First-principles data

crystal, symmetry, method, remark, formation enthalpy [eV atom⁻¹]
Ti2CdPb, No. 47, GGA-PBE, -, 0.05
SnWO5, No. 107, r²SCAN, -, -1.85
MgMnS2, No. 8, SCAN, not the ground state; doubtful: it includes the strain energy of another functional's geometry, -1.22
ordered PbS0.25Se0.5Te0.25, No. 8, PET-OMat-S (machine-learned potential), -, -0.51
Ta3Hf5Si8, No. 25, GGA-PBEsol, doubtful: it includes the strain energy of another functional's geometry, -0.42
Fe2Mn2Ni, I4mm, vdW-DF-cx, not the ground state; doubtful: it includes the strain energy of another functional's geometry, 0.10
PtNi3Al4, No. 123, vdW-DF-C09, doubtful: it includes the strain energy of another functional's geometry, -0.70
RuPd2Ni3Si3, No. 38, GGA-PBEsol, -, -0.63
Ge5HfN8, No. 82, rev-vdW-DF2, -, -0.30
ordered AlSe0.75S0.25, No. 156, r2SCAN+D3(BJ), -, -0.87
B3P2As, No. 156, PBEsol+D3(BJ), -, -0.29
VSnPtSe6, No. 156, DFT-LDA, doubtful: it includes the strain energy of another functional's geometry, -0.41